DFT results

HfPd₂Cu in Pmmn, No. 59 / PBEsol (remark: without LO-TO splitting) / highest phonon wavenumber at q = 0 (without LO–TO splitting): 214 1/cm
(100) Co₄Zn surface in I4/m, No. 87, film thickness 8.3 Å / PBEsol / E_surf: 2.5 J/m²
HgZnS2 in Cm, (010) surface, 9.8 Å film / GAM / electron affinity χ: 4.3 eV
Ge3Si5 in P-4m2, neutral Si-on-Ge antisite (site 1 of 2), 32-atom cell, Ge-rich / MACE-MPA-0 (machine-learned potential) / ΔEf: -0.1 eV
Y₂ScNiCu₂Al₃ in Amm2, No. 38, Cd replacing Cu (Cd_Cu), 1 out of 8 / HSE06 / energy of substitution: 0.3 eV
Mg₂AgGaSe₄ in I-42m, No. 121 / r²SCAN / V/N: 26 Å³ per atom
(110) ordered Ba₀.₅Sr₁.₅Cu surface in C2/m, No. 12, film thickness 4.2 Å / HSE06 (remark: doubtful: it includes the strain energy of another functional's geometry) / E_surf: 0.5 J/m²
Na₂Ti₆O₁₃ in C2/m, No. 12, Pb replacing Na (Pb_Na), 1 out of 4 / r²SCAN+rVV10 / energy of substitution: 2.4 eV